the gas-phase dissociative electron attachment e⁻ + SnH3(NiPr2) → SnH2(NiPr2)⁻ + H was studied in PBE0-D3(BJ)//ωB97X-D3(BJ) (remark: not checked against measurements), where its 0 K thermochemical threshold energy equals 1.08 eV.
the gas-phase dissociative electron attachment e⁻ + SeMe(NHMe) → SeMe + NHMe⁻ was studied in r2SCAN-D4//ωB97X-D3(BJ) (remark: not checked against measurements), where its 0 K thermochemical threshold energy equals 1.78 eV.
Within CCSD(T)//ωB97X-D3(BJ), the gas-phase DEA reaction BH$_{2}$(OH$_{2}$) + e⁻ → BH(OH$_{2}$) + H⁻ (remark: not checked against measurements; a structure keeps a stray imaginary mode; the neutral has a lower form) is found to have a 0 K thermochemical threshold energy of 3.00 eV.
the gas-phase dissociative ionization e⁻ + (CF3)2C=CH2 → CF3CCH2⁺ + CF3 + 2 e⁻ (parent molecule: hexafluoroisobutene) was studied in PBE0-D3(BJ)//ωB97X-D3(BJ), where its 0 K thermochemical threshold energy equals 13.61 eV.
Within r2SCAN-D4//ωB97X-D3(BJ), the gas-phase DEA reaction NH$_{2}$I + e⁻ → NH$_{2}$ + I⁻ (remark: not checked against measurements) is found to have a 0 K thermochemical threshold energy of -1.30 eV.
Within B2GP-PLYP-D3(BJ)//ωB97X-D3(BJ), the gas-phase dissociative electron attachment e⁻ + GeCl2(NMe2) → GeCl(NMe2) + Cl⁻ (remark: not checked against measurements) is found to have a 0 K thermochemical threshold energy of -1.57 eV.
the gas-phase ion-pair formation e⁻ + ZnMe(OiPr) → ZnMe⁻ + OiPr⁺ (rearranged) + e⁻ was studied in r2SCAN-D4//ωB97X-D3(BJ) (remark: not checked against measurements), where its 0 K thermochemical threshold energy equals 8.61 eV.
the gas-phase ion-pair formation e⁻ + Se(SiMe3)2 → Se(SiMe3)⁻ + SiMe3⁺ + e⁻ was studied in B2GP-PLYP-D3(BJ)//ωB97X-D3(BJ) (remark: not checked against measurements), where its 0 K thermochemical threshold energy equals 7.34 eV.
the gas-phase electron-impact dissociative ionization e + SiOF(OH) → SiF(OH)⁺ + O + 2e was studied in r2SCAN-D4//ωB97X-D3(BJ) (remark: not checked against measurements), where its 0 K thermochemical threshold energy equals 15.22 eV.
Within r2SCAN-D4//ωB97X-D3(BJ), the gas-phase dissociative ionization e⁻ + Mo(NtBu)2H2 → Mo(NtBu)2H⁺ + H + 2 e⁻ (remark: not checked against measurements) is found to have a 0 K thermochemical threshold energy of 9.51 eV.
Within B2GP-PLYP-D3(BJ)//ωB97X-D3(BJ), the gas-phase dissociative ionization e⁻ + HfCpF2 → HfF2⁺ + Cp + 2 e⁻ (remark: not checked against measurements) is found to have a 0 K thermochemical threshold energy of 12.12 eV.
Within CCSD(T)//ωB97X-D3(BJ), the gas-phase ion-pair formation e⁻ + MgCl(SMe) → MgCl⁺ + SMe⁻ + e⁻ (remark: not checked against measurements) is found to have a 0 K thermochemical threshold energy of 9.10 eV.
Within ωB97M-V//ωB97X-D3(BJ), the gas-phase dissociative ionization e⁻ + VCl3(NMe2) → VCl2(NMe2)⁺ + Cl + 2 e⁻ (remark: not checked against measurements; spin-contaminated) is found to have a 0 K thermochemical threshold energy of 11.37 eV.
the gas-phase dissociative electron attachment e⁻ + ZnMe(NEtMe) → Zn(NEtMe) + CH3⁻ was studied in ωB97M-V//ωB97X-D3(BJ) (remark: not checked against measurements), where its 0 K thermochemical threshold energy equals 3.24 eV.
the gas-phase DEA reaction AlH$_{3}$(NH$_{3}$) + e⁻ → AlH$_{2}$(NH$_{3}$) + H⁻ was studied in CCSD(T)//ωB97X-D3(BJ) (remark: not checked against measurements), where its 0 K thermochemical threshold energy equals 3.02 eV.
the gas-phase dissociative electron attachment e⁻ + i-Si4H10 → SiH(SiH3)2⁻ + SiH3 was studied in B2GP-PLYP-D3(BJ)//ωB97X-D3(BJ) (remark: not checked against measurements), where its 0 K thermochemical threshold energy equals 1.08 eV.
the gas-phase ion-pair formation e⁻ + AlMe2(NiPr2) → AlMe(NiPr2)⁺ + CH3⁻ + e⁻ was studied in PBE0-D3(BJ)//ωB97X-D3(BJ) (remark: not checked against measurements), where its 0 K thermochemical threshold energy equals 8.98 eV.
Within B2GP-PLYP-D3(BJ)//ωB97X-D3(BJ), dissociative electron attachment to gas-phase CF$_{3}$CF$_{2}$CH$_{3}$ forming CF$_{3}$⁻ and CH$_{3}$CF$_{2}$ (parent molecule: 1,1,1,2,2-pentafluoropropane) (remark: not checked against measurements) is found to have a 0 K thermochemical threshold energy of 2.31 eV.
the gas-phase dissociative ionization e⁻ + Si(OH)2(OEt) → Si(OH)2 + OEt⁺ (rearranged) + 2 e⁻ was studied in ωB97M-V//ωB97X-D3(BJ) (remark: not checked against measurements), where its 0 K thermochemical threshold energy equals 8.88 eV.
the gas-phase DEA reaction CClBrI$_{2}$ + e⁻ → CClI$_{2}$ + Br⁻ was studied in PBE0-D3(BJ)//ωB97X-D3(BJ) (remark: not checked against measurements), where its 0 K thermochemical threshold energy equals -1.16 eV.
the gas-phase dissociative ionization e⁻ + ZnCl2(PH3) → ZnCl2 + PH3⁺ + 2 e⁻ was studied in PBE0-D3(BJ)//ωB97X-D3(BJ) (remark: not checked against measurements), where its 0 K thermochemical threshold energy equals 10.18 eV.
Within PBE0-D3(BJ)//ωB97X-D3(BJ), the gas-phase dissociative electron attachment e⁻ + BH(NEtMe) → BH + NEtMe⁻ (remark: not checked against measurements) is found to have a 0 K thermochemical threshold energy of 4.36 eV.
the gas-phase dissociative ionization e⁻ + CuCl(NCMe) → Cu(NCMe)⁺ + Cl + 2 e⁻ (NCMe: acetonitrile) was studied in r2SCAN-D4//ωB97X-D3(BJ) (remark: not checked against measurements), where its 0 K thermochemical threshold energy equals 11.04 eV.
Within PBE0-D3(BJ)//ωB97X-D3(BJ), the electron-attachment-induced fragmentation of vapor-phase RhF$_{6}$ into RhF$_{5}$⁻ and neutral F (remark: not checked against measurements) is found to have a 0 K thermochemical threshold energy of -3.70 eV.
Within ωB97M-V//ωB97X-D3(BJ), the reaction IrO$_{2}$(OH)(g) + e⁻ → IrO$_{2}$(g) + OH⁺(g) + 2e⁻ (remark: not checked against measurements) is found to have a 0 K thermochemical threshold energy of 16.41 eV.
the gas-phase dissociative ionization e⁻ + Si(NMe2)3(OH) → Si(NMe2)2(OH)⁺ + NMe2 + 2 e⁻ was studied in ωB97M-V//ωB97X-D3(BJ) (remark: not checked against measurements), where its 0 K thermochemical threshold energy equals 9.64 eV.
Within B2GP-PLYP-D3(BJ)//ωB97X-D3(BJ), the gas-phase electron-impact dissociative ionization e + Si(GeH$_{3}$)F$_{3}$ → Si(GeH$_{3}$)F$_{2}$⁺ + F + 2e (remark: not checked against measurements) is found to have a 0 K thermochemical threshold energy of 14.15 eV.
Within CCSD(T)//ωB97X-D3(BJ), the gas-phase dissociative ionization e⁻ + MoF(OH) → Mo(OH) + F⁺ + 2 e⁻ (remark: not checked against measurements) is found to have a 0 K thermochemical threshold energy of 22.74 eV.
Within CCSD(T)//ωB97X-D3(BJ), the electron-induced dipolar dissociation of gaseous TiCl$_{2}$(OH) into Cl⁻ and TiCl(OH)⁺ (remark: not checked against measurements) is found to have a 0 K thermochemical threshold energy of 8.72 eV.
the gas-phase electron-impact dissociative ionization e + RuO$_{2}$F → RuO$_{2}$⁺ + F + 2e was studied in PBE0-D3(BJ)//ωB97X-D3(BJ) (remark: not checked against measurements), where its 0 K thermochemical threshold energy equals 13.95 eV.
the gas-phase dissociative electron attachment e⁻ + SiF(OEt) → Si(OEt)⁻ + F was studied in r2SCAN-D4//ωB97X-D3(BJ) (remark: not checked against measurements), where its 0 K thermochemical threshold energy equals 5.78 eV.
the electron-attachment-induced fragmentation of vapor-phase CHClBr$_{2}$ into CClBr$_{2}$⁻ and neutral H was studied in PBE0-D3(BJ)//ωB97X-D3(BJ) (remark: not checked against measurements), where its 0 K thermochemical threshold energy equals 1.71 eV.